r2SCAN ΔSCF predicts that the In_Cd–As_Te center in zinc-blende CdTe [F-43m] (charge 0, atom: Cd with 1 As at 2.62 Å and 3 Te at 2.87 to 2.88 Å, 2.6 Å from the defect) (remark: such values missed their lab check, which had only other elements) has a core-level Cd 3d binding-energy shift (relative to the perfect crystal) of -0.24 eV, an initial-state part of the Cd 3d shift (relative to the perfect crystal) of -0.20 eV and a final-state (screening) part of the Cd 3d shift (relative to the perfect crystal) of -0.04 eV.